Compound, Symmetry, Case, Theory, Computed band gap [eV]
SnP, P3̄m1, -, MGGAC, 0.00
Ti4IrNi3, R-3m, -1.6% biaxial strain in the (0001) plane, HSE06, 0.00
MnPd2Ga, Fm-3m, -, LDA (VWN), 0.00
CsRbPdC₂, P3m1, -, HSE06, 2.56
Co₂S, Cmcm, shear strain of +3% between the [001] and [100] directions, r2SCAN+D3(BJ), 0.00
C₇H₉NO₂S, P1, -, HISS, 5.48
Co₅Si₃, Cmmm, fixed Co₅Ge₃ cell, PBEsol+DMFT, 0.00
AsS₂, R3̄m, -, rVV10, 0.00
MgMoF₆, P3̄1c, -, HSE06, 2.22
CoPt2Pd3, R32, -, HSE06, 0.00
Ta4Pt5Pd, P4/mmm, +4.5% uniaxial strain along [100], HISS+SOC, 0.00
PdS2O5, C2/c, "+2.4% biaxial strain in the (010) plane, other dimensions held", r2SCANh, 2.05
In₄BAs₃Sb₂, Cm, -, MVS, 0.56
WV₂C, Cmcm, -, SCAN, 0.00
Hf3Pd2Al3, P-62m, -2% uniaxial strain along [1-100], r²SCAN, 0.00
V₅ZnC₂, Immm, -, HSEsol, 0.00